First-principles data

Calculations on La3N3O4Ti2 in I-4m2 (-1.5% uniaxial strain along [001]) with DFT (PBEsol) yield an average electron effective mass of 0.43 mₑ.
With DFT (PBEsol), we obtain for In7AlP7As in Pm an average electron effective mass of 0.06 mₑ.
Calculations on BrClO6Rb2 in Cm with DFT (PBE) yield an average electron effective mass of 0.92 mₑ.
Calculations on an isolated sheet of MgS2Sn (+1% uniaxial strain along a shortest lattice vector) with DFT (PBE) yield an average electron effective mass of 0.29 mₑ.
Calculations on Br2H8N4Zn in C2/m (+2% biaxial strain in the (001) plane, other dimensions held) with r2SCAN meta-GGA yield an average electron effective mass of 0.60 mₑ.
With WC, we obtain for S4TiZr in P3m1 (+1.5% uniaxial strain along [11-20]) (remark: doubtful: the gap is so narrow that the bands may be inverted) an average electron effective mass of 0.99 mₑ.
Calculations on MgSe2Zn in Cm with DFT (PBEsol) yield an average electron effective mass of 0.14 mₑ.
Calculations on sodium monoxide in Fm-3m with DFT-LDA yield an average electron effective mass of 0.33 mₑ.
Calculations on InAl3PAs3 in Pm (-0.8% uniaxial strain along [001]) with PBE+D4 yield an average electron effective mass of 0.28 mₑ.
Calculations on AlInN5Sc3 in R3m (+2% biaxial strain in the (0001) plane) with r2SCAN meta-GGA yield an average electron effective mass of 0.45 mₑ.
Calculations on GeSi7 in Pmm2 with GFN1-xTB (tight binding) yield an average electron effective mass of 0.35 mₑ.
Calculations on Al3Ga2N6Y in P3m1 (+3% biaxial strain in the (11-20) plane) with DFT (PBE) yield an average electron effective mass of 0.21 mₑ.